Calculations on Pb4N2HCl (R-3m) with r2SCAN meta-GGA yield an average DOS within approximately ±0.2 eV of the Fermi level of 0.138 states/eV per atom.
With r2SCAN meta-GGA, we obtain for tetragonal Sc2ZnSb4 (P-4m2, #115) (biaxially strained by +0.8% in the (001) plane) (remark: doubtful: the k-mesh, or the interpolation on it, may be too coarse) an average DOS within approximately ±0.2 eV of the Fermi level of 0.320 states/eV per atom.
Calculations on CrAs2Se6 (R3) (on the lattice of CrP2Se6) with rev-vdW-DF2 yield an average DOS within approximately ±0.2 eV of the Fermi level of 0.608 states/eV per atom, a spin polarisation near the Fermi level of 51.91 % and a maximum spin magnetic moment on a single atom of 2.531 μB.
With AM05, we obtain for orthorhombic MgCoCuZn (Pmmm, #47) an average DOS within approximately ±0.2 eV of the Fermi level of 0.522 states/eV per atom and an average band velocity magnitude at EF of 3.534 10⁵ m/s.
Calculations on Pt5Ni4Cu (P4/mmm) with BEEF-vdW yield an average DOS within approximately ±0.2 eV of the Fermi level of 1.253 states/eV per atom, a spin polarisation near the Fermi level of -45.17 % and a maximum spin magnetic moment on a single atom of 0.671 μB.
Calculations on monoclinic ClI (P2_1/c, #14) with r2SCAN+D3(BJ) yield an average DOS within approximately ±0.2 eV of the Fermi level of 0.515 states/eV per atom.
With DFT (PBEsol), we obtain for Cr2Ir (Cmcm) an average DOS within approximately ±0.2 eV of the Fermi level of 1.216 states/eV per atom.
Calculations on cubic Zr2Pt6B (Fm-3m, #225) (in the V2Pt6B lattice) with r2SCAN meta-GGA yield an average DOS within approximately ±0.2 eV of the Fermi level of 1.077 states/eV per atom, an elastic modulus C11 of 363.3 GPa, an elastic modulus C12 of 295.7 GPa and an elastic modulus C44 of -357.8 GPa.
With r2SCAN meta-GGA, we obtain for MgLa2Co2 (Cmmm) (-2.4% uniaxial strain along [001]) an average DOS within approximately ±0.2 eV of the Fermi level of 0.781 states/eV per atom, a spin polarisation near the Fermi level of -23.56 % and a maximum spin magnetic moment on a single atom of 1.332 μB.
With SCAN+rVV10, we obtain for tetragonal Ti4CoCu (P4/mmm, #123) ((110) plane strained biaxially by +1%, remaining dimensions unchanged) an average DOS within approximately ±0.2 eV of the Fermi level of 0.607 states/eV per atom, a spin polarisation near the Fermi level of -0.19 % and a maximum spin magnetic moment on a single atom of 1.173 μB.
With GFN1-xTB (tight binding), we obtain for orthorhombic GeSiC3 (Imm2, #44) (under an applied pressure of 7.5 GPa) an average DOS within approximately ±0.2 eV of the Fermi level of 0.062 states/eV per atom.
With AM05+U, we obtain for cubic CaNiO3 (Pm-3m, #221) (remark: doubtful) an average DOS within approximately ±0.2 eV of the Fermi level of 0.483 states/eV per atom and a maximum spin magnetic moment on a single atom of 0.951 μB.
Calculations on monoclinic Fe5Ge2 (C2/m, #12) (moments aligned ferromagnetically) with MS-PBEl yield an average DOS within approximately ±0.2 eV of the Fermi level of 0.591 states/eV per atom, a spin polarisation near the Fermi level of -40.12 % and a maximum spin magnetic moment on a single atom of 2.557 μB.
Calculations on trigonal Ta2MoS2Se4 (P3m1, #156) with TPSS yield an average DOS within approximately ±0.2 eV of the Fermi level of 0.531 states/eV per atom.
With rSCAN, we obtain for tetragonal Rb2VBr5 (I4mm, #107) (remark: doubtful: the average over energy may be far from the value at the Fermi level itself, and can even change the other way) an average DOS within approximately ±0.2 eV of the Fermi level of 0.696 states/eV per atom.
Calculations on rhombohedral Pd3Sb2Sn3 (R-3m, #166) with SOGGA11 (remark: doubtful: it relaxed to a cell whose proportions differ from the given one's by over 8%) yield an average DOS within approximately ±0.2 eV of the Fermi level of 0.529 states/eV per atom.